Calculated properties

Calculations on the aqueous In(NH2)2(NH3)-NHIn(NH2)2(NH3) + F⁻ reaction (In–N cleavage, InN cluster model) (3 further explicit waters, etchant at 1 mol/L, a path on which the metal first binds the new group) with ωB97M-V/C-PCM//B3LYP-D4 (remark: this method missed its lab check; the change with temperature is unreliable; the metal has fewer neighbors than in many solids, so may react far more easily than its film; the metal may hold too few waters; ωB97M-V's barriers on metals are below measured ones; forms with a further bridge, which can be much lower, were left out) yield a log10 of the reaction rate per bond in 1/s from the Eyring equation at 80 °C with 1 M etchant of 5.4.

Calculations on an ordered monolayer of the thiol C18H38S (R-SH → RS* + H*, R = octadecyl, H* on a surface anion) on bare tetragonal SrTiO3(001), SrO-ended (3.3 molecules per nm², 1 per cell) with r2SCAN+rVV10 on rev-vdW-DF2 geometries (remark: not checked against measurements) yield a reaction energy per molecule relative to the uncoated surface and gas-phase molecules (negative = favorable) of -2.92 eV.

Calculations on Gd,F-codoped polar orthorhombic Hf0.5Zr0.5O2 (Pca2₁) with Gd on 12.5% of cation sites and F on 6.25% of anion sites (stress-free, one quasi-random Hf14Zr14Gd4O60F4 cell) with DFT (PBEsol) (remark: not checked against measurements) yield an ε∞ (mean) of 5.09.

Calculations on the reaction NiCl2* + H* → NiCl* + HCl* on Ni/Si-terminated NiSi(010) (axes b < a < c) with optB88-vdW//rev-vdW-DF2 (remark: the same calculation in rev-vdW-DF2 missed its lab check; the surface itself rearranges) yield a ΔE‡ from the separately adsorbed reactants of 1.30 eV.

Calculations on La on Hf's site next to N on O's site in HfZrO4 (space group Pc) (polar orthorhombic phase, Hf and Zr in alternate (001) planes, charge +1, spin 1/2, on the O site with 2 Hf and 2 Zr at a mean 2.19 Å, about C1 symmetry, nucleus: O with 1 N at 1.36 Å, 1 Hf at 2.27 Å and 2 Zr at 2.35 to 2.38 Å, 1.36 Å from the atom with the most spin) with PBEsol on HSE06 geometries (remark: this charge is never the stable one) yield a ¹⁷O isotropic hyperfine coupling constant of -10.2 MHz, an electron–nuclear dipolar coupling constant T for ¹⁷O (A∥ = A_iso + 2T) of -38.1 MHz, a ¹⁷O CQ of -10.2 MHz and a spin-up minus spin-down electron count in the atom's Voronoi cell of 0.228 electrons.

With LAK on r2SCAN geometries, we obtain for a Ga atom (bonded to 4 O; 2.46 Å from the defect) at two interstitial H from a split H2 (charge 0; as one H on metal and a hydroxyl; the metals nearest to either H are Zn at 1.6 Å, Ga at 2.5 Å, Zn at 2.5 Å, Ga at 3.2 Å and In at 3.7 Å) in a-InGaZnO4 at a low density of 4.75 g/cm³ (remark: such values missed their lab check; a learned potential made the glass) a ⁷¹Ga quadrupole coupling C_Q (eQV_zz/h) of 19.7 MHz.

Calculations on a surface Ti atom (bonded to F and 4 O, and to O of the adsorbate; 1.8 Å below the adsorbate-free surface's top heavy atom) beside reacted MoO2Cl2 (turned into Cl2FMoO2 (with F from the slab, on F and Ti)) on F-covered anatase TiO2(101) surface with 5.2 nm⁻² terminal and 5.2 nm⁻² bridging F (coverage 0.86 per nm²) with r2SCAN ΔSCF on r2SCAN+rVV10 geometries (remark: its lab check passed, but had no case like this; other products may be lower; less sure, as electrons probably drifted into a level that the hole pulls down; less sure for a transition metal in a compound) yield a Ti 2p3/2 chemical shift referenced to the substrate's own Ti 2p3/2 line of 0.26 eV and a Ti 2p3/2 core-level shift from the substrate line (final-state part only) of 0.18 eV.

With DD-RSH-CAM, we obtain for interstitial Pt in ZrSiO4 (space group I41/amd) a nearest-neighbour distance dNN of Pt (neighbour: O), charge +4 of 1.96 Å, a nearest-neighbour distance dNN of Pt (neighbour: O), charge +3 of 1.96 Å, a nearest-neighbour distance dNN of Pt (neighbour: O), charge +2 of 1.96 Å, a nearest-neighbour distance dNN of Pt (neighbour: O), charge +1 of 2.01 Å, a nearest-neighbour distance dNN of Pt (neighbour: O), charge 0 of 2.00 Å and a nearest-neighbour distance dNN of Pt (neighbour: Si), charge -2 of 2.22 Å.

With PBEsol on r2SCAN geometries, we obtain for an additional palladium atom in the amorphous Mo2C matrix (relaxed from the largest voids, mean over sites) (remark: not checked against measurements; a learned potential made the glass) a solution energy relative to bulk Pd of 1.27 eV.

With r2SCAN with semicore states, we obtain for an O atom (bonded to 2 Ga and 1 Zn at 1.83 to 1.98 Å) in amorphous In-Ga-Zn oxide (In:Ga:Zn = 2:3:1) (defect-free, quenched sample 5) (remark: such values missed their lab check; a learned potential made the glass) an oxygen-17 quadrupolar coupling C_Q of 6.12 MHz.

Calculations on Cl-substituted hydroxylated MgO(111) (13.1 bridging OH/nm² before substitution, 9.8 OH/nm² replaced) (0.92 nm² cell) with r2SCAN+rVV10 (remark: a rebuilt layer, which a real surface needn't reach) yield a vacuum level shift relative to the unmodified surface, referenced to the electrostatic potential deep in the slab of 3.32 eV.

Calculations on an ordered monolayer of the phosphonic acid C11H25O3P (R-PO(OH)2 → RPO3H* + H*, R = undecyl, H* on a surface anion) on adsorbate-free GaN(10-10) (2.43 molecules per nm², 2 per cell) with optB88-vdW on rev-vdW-DF2 geometries (remark: not checked against measurements; protons moved, so the layer isn't quite the equation's product) yield a reaction energy per molecule relative to the uncoated surface and gas-phase molecules (negative = favorable) of -6.37 eV.

With DFT (PBEsol), we obtain for the band of the rock of CH3 bonded to Si (mixed with the antisymmetric Si-C stretch of CH3 bonded to Si; motion of the slab's own bonds; the 3rd highest in wavenumber of 3 such; 2 modes per cell) at the reacting site before the step O-SiMe3* + SiH2Cl2 → O-SiH2Cl* + SiMe3Cl (earlier: SiMe3(NMe2) binds at O-H and loses NMe2 as HNMe2) on hydroxylated (101) face of α-cristobalite SiO2 with 4.9 OH nm⁻² present as single silanols (1.6 nm² cell) (remark: such values missed their lab check in r2SCAN+rVV10; less sure, as it couples to atoms that were held) a harmonic vibrational frequency (intensity-weighted average) of 641 cm^-1.

With r2SCAN+rVV10, we obtain for an anatase TiO2 supercell of 16 formula units with 1 Ga and 1 Sb substituting for Ti (lowest arrangement found, stress-free, space group Pm) (remark: not checked against measurements) an average Ti–ligand bond length of 1.946 Å, a length of the shortest bond to any titanium atom of 1.858 Å, an effective coordination number (ECoN) of Ti of 5.9, a greatest distance of any Ti atom from its ideal site of 0.10 Å, an average Sb–ligand bond length of 1.966 Å and a length of the shortest bond to any antimony atom of 1.947 Å.

Calculations on In on Si's site near the interface of SiO2 on Si(001) (model 3) (3.4 Å into the Si from interface 1) with TASK (remark: one site in one model; shallow levels aren't counted) yield a charge state of lowest formation energy over the whole Si band gap of -1 e.

With HSE06-D3(BJ) on r2SCAN+rVV10 geometries, we obtain for an antiparallel bilayer of H-WTe2 on HfS2 sliding from AbC AcA to AbC BaB stacking (sites lettered from the bottom, anions in capitals, strained to a common lattice) (remark: not checked against measurements; rough, as the gap is nearly or fully closed) a change in electrostatic potential difference across the slab (vacuum above minus vacuum below) of -50.0 mV and a switchable 2D polarization (half the absolute change in out-of-plane dipole moment per unit area) of 0.221 pC/m.